* gas-phase dissociative electron attachment e⁻ + InMe2(NEtMe) → InMe(NEtMe) + CH3⁻: B2GP-PLYP-D3(BJ)//ωB97X-D3(BJ) (remark: not checked against measurements) E_th (thermochemical, 0 K) 2.69 eV
* a-InGaZnO4 obtained at a quenching rate of 270 K ps⁻¹, O atom (bonded to 3 Ga; 2.85 Å from the defect) at an O vacancy (charge 0; the missing O was bonded to 1 In, 1 Ga and 2 Zn; nearest metals Ga at 1.7 Å, In at 1.8 Å, Zn at 2.5 Å, Zn at 2.6 Å and Ga at 3.4 Å): r²SCAN (remark: not checked against measurements; a learned potential made the glass; with the core hole its sign may differ) initial-state ΔBE(O 1s) vs. the O mean in the defect-free film 0.62 eV, O 1s BE shift (initial state only, same atom, defective minus pristine) -0.13 eV
* gas-phase reaction VOCl3 → VOCl2 + Cl: PBE0-D3(BJ) interatomic distance from vanadium to the chlorine atom of the leaving ligand in the reactant 2.128 Å, total Wiberg-Mayer bond index to the leaving ligand 0.99, relaxed force constant of the bond that breaks 281 N/m, QTAIM charge of the leaving ligand in the reactant -0.46 e, electronic dissociation energy to frozen fragments 343 kJ mol⁻¹
* polar orthorhombic (Pca21) ZrO2 with Y on 6.25% of the cation sites and compensating vacancies on 1.56% of the O sites, stress-free, one quasi-random Zr30Y2O63 cell, uniform polarization reversal through the tetragonal structure: LDA (remark: not checked against measurements) ΔE_sw (switching barrier) 26.2 meV per formula unit, E_reversed − E_initial (dopants fixed in place) 12.9 meV per formula unit